DFT results

DFT-r2SCAN run on TiCrAs (space group P-62m), P substituting for As (next to 6 Cr and 3 Ti), 1 in 9 finished: near-Fermi-level density of states (DOS, window half-width ≈ 0.4 eV) = 0.687 states/eV per atom
DFT-r2SCAN run on SrAu3Zn2 (space group P6/mmm), Ga substituting for Zn, 1 in 12 finished: near-Fermi-level density of states (DOS, window half-width ≈ 0.4 eV) = 0.371 states/eV per atom
DFT-r2SCAN run on 4H-metallic silver (space group P63/mmc), Cr_Ag defect (site 2 of 2), 1 in 36 finished: near-Fermi-level density of states (DOS, window half-width ≈ 0.4 eV) = 0.278 states/eV per atom, spin polarisation near the Fermi level = 3.13 %, net spin magnetic moment per cell = 4.704 μ_B, highest spin magnetic moment among all atomic sites = 4.160 μ_B
DFT-r2SCAN run on V3Ta2TiC3 (space group P3m1) finished: near-Fermi-level density of states (DOS, window half-width ≈ 0.4 eV) = 0.553 states/eV per atom
OFR2 run on Pt5Ni4Cu (space group P4/mmm) finished: near-Fermi-level density of states (DOS, window half-width ≈ 0.4 eV) = 1.233 states/eV per atom, spin polarisation near the Fermi level = -35.19 %, highest spin magnetic moment among all atomic sites = 0.806 μ_B
SOGGA run on TaAg2 (space group P6/mmm) finished: near-Fermi-level density of states (DOS, window half-width ≈ 0.4 eV) = 0.342 states/eV per atom
DFT-HSE06 run on Sr2Zn4InAl3 (space group P-4m2), neutral Zn vacancy (site 2 of 3), 30-atom cell finished: near-Fermi-level density of states (DOS, window half-width ≈ 0.4 eV) = 0.348 states/eV per atom
MGGAC run on A15 AuNb3, Zr_Au defect, 12.5% Zr finished: near-Fermi-level density of states (DOS, window half-width ≈ 0.4 eV) = 1.093 states/eV per atom
optB88-vdW run on SnInSb (space group P3m1), Pb_In defect, 1 in 9 (remark: doubtful) finished: near-Fermi-level density of states (DOS, window half-width ≈ 0.4 eV) = 0.493 states/eV per atom
GFN1-xTB (tight binding) run on TiSe (titanium(II) selenide) (space group P-6m2), S_Se defect, 1 in 18 finished: near-Fermi-level density of states (DOS, window half-width ≈ 0.4 eV) = 3.140 states/eV per atom
DFT-HSE06 run on Ta2Ti3C4 (space group C2/m), Mo_Ta defect, 1 in 6 finished: near-Fermi-level density of states (DOS, window half-width ≈ 0.4 eV) = 0.268 states/eV per atom
HSE06+D3(BJ) run on Hf4S3Se3Te2 (space group P1), neutral V_S defect (site 3 of 3), 24-atom cell finished: near-Fermi-level density of states (DOS, window half-width ≈ 0.4 eV) = 0.203 states/eV per atom
DFT-PBEsol run on Pd6BaGe4 (space group P-6m2), neutral Ge_i defect, 33-atom cell finished: near-Fermi-level density of states (DOS, window half-width ≈ 0.4 eV) = 0.423 states/eV per atom
DFT (LDA) run on ordered SnS1.25Te0.75 (space group Pm), neutral V_Sn defect (site 2 of 4), 24-atom cell finished: near-Fermi-level density of states (DOS, window half-width ≈ 0.4 eV) = 0.232 states/eV per atom
r2SCAN+SOC run on Ir2BaBAs (space group I4mm) finished: near-Fermi-level density of states (DOS, window half-width ≈ 0.4 eV) = 0.324 states/eV per atom
vdW-DF-C09 run on In2Sc2LuYO (space group Cmcm) finished: near-Fermi-level density of states (DOS, window half-width ≈ 0.4 eV) = 0.562 states/eV per atom
DFT-PBEsol run on Cu4Ge (space group P4/nbm) finished: near-Fermi-level density of states (DOS, window half-width ≈ 0.4 eV) = 0.274 states/eV per atom
BEEF-vdW run on IrRh2Ni5 (space group I4/mmm) finished: near-Fermi-level density of states (DOS, window half-width ≈ 0.4 eV) = 1.619 states/eV per atom, spin polarisation near the Fermi level = -23.83 %, highest spin magnetic moment among all atomic sites = 0.767 μ_B
DFT-PBEsol run on AlCo4Sc (space group F-43m) finished: near-Fermi-level density of states (DOS, window half-width ≈ 0.4 eV) = 1.215 states/eV per atom, spin polarisation near the Fermi level = -41.35 %, highest spin magnetic moment among all atomic sites = 0.885 μ_B
DFT-PBEsol run on PtAgSr6 (space group R-3) finished: near-Fermi-level density of states (DOS, window half-width ≈ 0.4 eV) = 0.752 states/eV per atom, enthalpy of mixing ΔH_mix from the R-3c end members Sr3Pt and Sr3Ag = -11.57 meV per atom
vdW-DF2 run on AuCu3-type UPb3 (space group Pm-3m) (remark: not the ground state) finished: near-Fermi-level density of states (DOS, window half-width ≈ 0.4 eV) = 2.026 states/eV per atom, spin polarisation near the Fermi level = 63.69 %, highest spin magnetic moment among all atomic sites = 2.389 μ_B [observed: ordered moment = 1.7 μB (AuCu3 type, for U, neutron diffraction or Mössbauer)]
SCAN+rVV10 run on Ga2NAs (space group Pm) finished: near-Fermi-level density of states (DOS, window half-width ≈ 0.4 eV) = 0.085 states/eV per atom
DFT-HSE06 run on Ti2NbSn (space group P42/mmc), As substituting for Sn, 1 in 8 finished: near-Fermi-level density of states (DOS, window half-width ≈ 0.4 eV) = 0.891 states/eV per atom
PBEsol+SOC run on L10 iron platinum, Zn_Fe defect, 25% Zn finished: near-Fermi-level density of states (DOS, window half-width ≈ 0.4 eV) = 0.858 states/eV per atom, net spin magnetic moment per cell = 10.31 μ_B, highest spin magnetic moment among all atomic sites = 3.043 μ_B, max. abs. orbital moment on a single atom = 0.092 μ_B